Simulation summary

When the reaction N2O* → N2* + O* on Ir(111) precovered with 2.5 Me-amd per nm² (1.61 nm² cell, Me-amd: N,N'-dimethylacetamidinate) is calculated with rev-vdW-DF2, the N–O distance in the transition state, breaking bond is 1.55 Å, the abs(ν_imag) at the TS, rigid slab is 397 cm^-1, the q_Bader(ads) at the TS is -0.92 e and the change in forward activation energy on including zero-point energy is -0.03 eV.